First-principles data

Formula & Space group & Case & Theory & Remark & Result \\
\hline
gaseous RhH(SiCl3)Cl(CO) & - & - & ωB97X-D3(BJ) & - & electric dipole moment 3.30 D \\
Al(CH3CH(CH2)CH3)2Cp adsorbed on Al-terminated NiAl(100) & - & - & detailed balance with unit sticking on RPBE//rev-vdW-DF2 & the same calculation in rev-vdW-DF2 missed its lab check on binding energies; a bond is so stretched that an adsorbate may be little more than its pieces; an adsorbate's ring lies on the surface, and has nearly left its metal & log10 k_des (s⁻¹) at 200 °C 11.1; log10 k_des (s⁻¹) at 300 °C 12.8; log10 k_des (s⁻¹) at 400 °C 13.9 \\
TiB2 & P6/mmm & V migration by the vacancy mechanism, on Ti's site, paired with a vacancy of Ti & PBEsol on r2SCAN geometries & not checked against measurements; activation energies built on it missed their lab check & Em in the (001) plane 6.38 eV; upper-bound activation energy for migration in three dimensions 8.89 eV; peak energy of the highest impurity–vacancy exchange step, measured from the most strongly bound impurity–vacancy pair 6.38 eV \\
gas-phase ligand-exchange reaction YCl₃ + Zn(C₂H₅)₂ → Y(C₂H₅)Cl₂ + Zn(C₂H₅)Cl & - & - & collision-limit rate theory on PBE0-D3(BJ)//ωB97X-D3(BJ) & not checked against measurements; no saddle was found, and the real rate may be far lower & log10 of an upper limit on the rate constant (cm³ molecule⁻¹ s⁻¹) at 100 °C in the high-pressure limit -17.5; log10 of an upper limit on the rate constant (cm³ molecule⁻¹ s⁻¹) at 200 °C in the high-pressure limit -15.7; log10 of an upper limit on the rate constant (cm³ molecule⁻¹ s⁻¹) at 300 °C in the high-pressure limit -14.5; log10 of an upper limit on the rate constant (cm³ molecule⁻¹ s⁻¹) at 400 °C in the high-pressure limit -13.6 \\
hydrogenated amorphous silicon-carbon alloy (a-SiC:H) with 42 at.% H (model composition Si₄₀C₄₄H₆₀) & - & reaction Si-CH3 + H2S → Si-SH + CH4 of one molecule with one Si-CH3 bond, d(Si–C) = 1.89 Å, bond selected for a low-lying product, attacked Si 4-fold coordinated by C, leaving C bonded to 3 H and 1 Si, angles 104°, 109°, 122° to the bond & PBE0-D3(BJ) on r2SCAN+rVV10 geometries & the glass is a bond-switching model & computed band gap at Γ of the host cell before the molecule is added 4.32 eV; computed Eg(Γ) of the cell in the reactant complex 4.34 eV; computed HOMO–LUMO gap of the product cell at Γ 4.33 eV \\
magnesium and germanium co-doped GaN, rocksalt phase, at 16.7% and 16.7% of the cation sites, respectively & - & zero pressure, one Ga₃₂Mg₈Ge₈N₄₈ SQS & DFT (PBEsol) & not checked against measurements & unit-cell edge length a 4.231 Å \\
gaseous WO2S & - & name: dioxosulfidotungsten & G0W0@ωB97X-D3(BJ)//ωB97X-D3(BJ) & not checked against measurements & binding energy of the occupied level numbered 7 from the HOMO, degenerate sets counted once 13.8 eV; binding energy of the occupied level numbered 8 from the HOMO, degenerate sets counted once 14.2 eV; binding energy of the occupied level numbered 9 from the HOMO, degenerate sets counted once 14.5 eV; binding energy of the occupied level numbered 10 from the HOMO, degenerate sets counted once 20.9 eV; binding energy of the occupied level numbered 11 from the HOMO, degenerate sets counted once 28.5 eV \\
AlN(0001), with OH on three in four of the top Al atoms and H2O on the rest & - & surface O atom (bonded to 2 H and Al; donating an H bond to O; level with the adsorbate-free surface's top heavy atom) beside intact adsorbed SiH2Cl2, coverage 1.00 per nm² & PBEsol ΔSCF on r2SCAN+rVV10 geometries & its lab check passed, but had no case like this; the slab has an unscreened polarization field; the surface is metastable, as it has a lower form; the slab's own field lowers the top's lines by roughly 0.55 eV against the substrate's; at best metastable, as a reacted form is lower; a bond of the surface opens & O 1s binding energy (referenced to the vacuum level of the adsorbate-free surface, calibrated to one measured line) 538.18 eV \\
baddeleyite-type HfO₂ & - & complex formed by niobium on the hafnium site and indium on the hafnium site (NbHf–InHf), total magnetization (μB): 0 for q = 0, 1 for q = -1 & DD-r2SCAN & such barriers missed their lab check, and real ones can be far lower & classical activation energy for electron capture at charge 0, from the CC diagram 0.41 eV; Eb (Marcus), electron capture, q = 0 0.40 eV \\
Sr-substituted polar orthorhombic Hf₀.₅Zr₀.₅O₂ with Sr on 3.12% of cation sites and 1.56% of the O sites vacant to compensate it & - & (111) layer under equibiaxial strain of +1%, one Zr₁₆Hf₁₅SrO₆₃ special quasi-random cell, domain-wall-free polarization reversal through the tetragonal phase & HSE06 on r2SCAN+rVV10 geometries & - & computed Eg (at the transition state) 5.48 eV \\
hafnium substituting for zinc near the interface of amorphous HfO₂ on amorphous InGaZn₄O₇ & - & 1.5 Å into the amorphous InGaZn4O7 from interface 1, at a site bonded to 4 O, Fermi level at the VBM of amorphous InGaZn4O7, against hcp Hf and hcp Zn & HISS & one site in one model; includes a wider rearrangement of the stack; not converged with the cell's size; a hybrid's energy for a metal is a doubtful reference; not checked against measurements & defect formation energy in charge state +2 -11.90 eV \\
the reaction Hf(N(CH3)2)4* → Hf(N(CH3)2)3* + N(CH3)2* on Si-terminated HfSi(210) (axes b < c < a) & - & - & rev-vdW-DF2 & - & Hf-N separation at the saddle point for the dissociating bond 3.17 Å; magnitude of the TS imaginary frequency with the slab atoms held fixed 64 cm^-1; Q_ads^TS (Bader, net) -0.38 e; ZPE correction to Ea,fwd -0.02 eV \\
amorphous oxide with a metal composition of In:Ga:Zn = 1:3:6 & - & O atom (bonded to 1 Ga and 2 Zn; 1.95 Å from the defect) at an O vacancy (charge +2; the missing O was bonded to 1 Ga and 3 Zn; nearest metals Zn at 1.7 Å, Ga at 2.3 Å, Ga at 2.6 Å, Zn at 2.8 Å and Zn at 2.8 Å) & DFT (r2SCAN) & such values missed their lab check; a learned potential made the glass; includes a lasting rearrangement of the glass & ¹⁷O quadrupole coupling constant (C_Q) 4.84 MHz; electric field gradient asymmetry parameter 0.50 \\
zinc-blende GaP & F-43m, no. 216 & lanthanum on the gallium site (LaGa), uncharged & PBEsol (partly with r2SCAN force constants) + T-matrix & not checked against measurements; from a small supercell, whose images affect the defect strongly; rough, as an atom is too loosely held to be harmonic & lowest resonance frequency of phonon scattering from scattering phase shifts, sharp and broad resonances alike 0.89 THz \\
cubic Ni₃Si (nickel silicide) & Pm-3m, no. 221 & iron diffusion via vacancies, replacing nickel, with a nickel-site vacancy as its partner & optB86b-vdW on r2SCAN geometries & the same calculation in r2SCAN missed its lab check; an upper bound & activation energy of diffusion at a fixed vacancy concentration 0.97 eV \\
protolytic elimination of HBr from BBrF₂ + HF to form BF₃ in the gas phase & - & - & ωB97X-D3(BJ) & - & length of the reacting B–Br bond in the first reactant 1.90 Å; Mayer bond order in reactant 1 of the B–Br bond involved in the reaction 1.31; q(B) (Hirshfeld, reactant 1) 0.32 e; r(H-F) for the reacting bond of reactant 2 0.93 Å; Mayer bond order in reactant 2 of the H–F bond involved in the reaction 0.97 \\